Formula; Space group; Case; Functional; Remark; Result
Co2NiSi3; P-3m1, no. 164; -; OFR2; doubtful: it includes the strain energy of another functional's geometry; formation energy -0.3 eV/atom
ordered In0.5Ga0.25Al0.25P; Amm2, no. 38; neutral Ga self-interstitial (Ga_i), 32-atom simulation cell; DFT-r2SCAN; -; largest shift of a host atom 0.126 Å
FeRhNi2; I4/mmm, no. 139; (100) slab, thickness t = 3.6 Å; HSE12s; -; calculated band gap 0.0 eV
LaAuZnAs2; P3m1, no. 156; neutral vacancy on the Zn sublattice (V_Zn), 45-atom simulation cell; DFT-PBEsol; -; density of states within about 0.4 eV of the Fermi level 0.202 states/eV per atom
MoAl; P4/nmm, no. 129; -; HISS; -; "elastic constant C33 292.3 GPa; elastic constant C44 152.3 GPa; Poisson's ratio (Hill average) 0.229; longitudinal speed of sound in a polycrystal 7.295 km/s; transverse speed of sound in a polycrystal 4.325 km/s; elastic Debye temperature 578.3 K"
ordered Cs0.5K1.5AuSb; Pm, no. 6; neutral vacancy on the Au sublattice (V_Au), pure-element reservoirs, 32-atom supercell; r2SCAN+rVV10; doubtful; formation energy 1.2 eV
La3Au3Al4Ga2; Cm, no. 8; -; DFT-PBEsol; -; "density of states within about 0.4 eV of the Fermi level 0.515 states/eV per atom; energy of mixing from LaAuGa2 and LaAuAl2 in the R-3m structure 0.961 meV/atom"
FeGa3; P42/mnm; N substituting for Ga (3-fold site), 1 in 24; DFT-HSE06; -; "calculated widest gap near the Fermi level 0.578 eV; calculated gap between filled and empty levels 0.578 eV"
PtTeCl2; P21/m, no. 11; Br-on-Cl substitution (Br_Cl) (1-fold site), 1 of 16 replaced; DD-RSH-CAM; -; "calculated widest gap near the Fermi level 2.323 eV; calculated gap between filled and empty levels 2.323 eV"
CdZn4O5; I-4; (100) surface, 14.7 Å film; WC; -; calculated band gap 0.7 eV
Hf3TaSe8; -; sheet; DFT-HSE06; -; work function 5.0 eV
Ce2TeSeCl2; P4mm, no. 99; -; GAM; -; magnetic moment 0.3 μB/atom
Mg2Ga; P63/mmc, no. 194; (0001) slab, thickness t = 14.4 Å; v2-sregTM; -; calculated band gap 0.0 eV
VTaNbC3; P3m1, no. 156; neutral Ta-on-Nb antisite (Ta_Nb) (site 2 of 2), 48-atom simulation cell; DFT-r2SCAN; doubtful: the cell may not be fully relaxed; density of states within about 0.4 eV of the Fermi level 0.404 states/eV per atom
MgCd5S6; R3, no. 146; neutral Cd self-interstitial (Cd_i), 24-atom simulation cell; DFT-HSE06; -; "calculated widest gap near the Fermi level 1.647 eV; calculated gap between filled and empty levels 1.647 eV"
ZnGa2O4; I41/amd, no. 141; -; DFT-r2SCAN; -; "lattice constant a 5.903 Å; lattice constant c 8.347 Å"
Hf3RhCu2; P4/mmm; (110) surface, 9.2 Å film; DFT-r2SCAN; -; work function 4.0 eV
Rb3CrF6; Fm-3m, no. 225; -; DFT-HSE06; -; calculated band gap 6.0 eV
Zn2InAl2; I4/mmm; (100) surface, 5.9 Å film; DFT-HSE06; doubtful: it includes the strain energy of another functional's geometry; surface energy 0.9 J/m2
Ti3Co2Al; P4/mmm, no. 123; (110) slab, thickness t = 8.0 Å; DFT-r2SCAN; doubtful; work function 4.2 eV
Ti5In2Sb; I4/mmm, no. 139; neutral vacancy on the Ti sublattice (V_Ti) (next to 4 Sb and 8 Ti), pure-element reservoirs, 32-atom supercell; DFT-HSE06; doubtful: it includes the strain energy of another functional's geometry; formation energy 2.1 eV
MgSnGeO3; Cm, no. 8; -; r2SCANh; doubtful: it includes the strain energy of another functional's geometry; energy of mixing from MgSn2O3 and MgGe2O3 in the C2/m structure 15.94 meV/atom
RbCl2F; Cm, no. 8; O-on-F substitution (O_F), 1 of 9 replaced; DFT-PBEsol; -; "net spin moment of the cell 1 μB; largest spin moment on one atom 0.333 μB"
Hf6PtAl2; P-62m, no. 189; Ge-on-Al substitution (Ge_Al), 1 of 6 replaced; DFT-HSE06; -; substitution energy -0.7 eV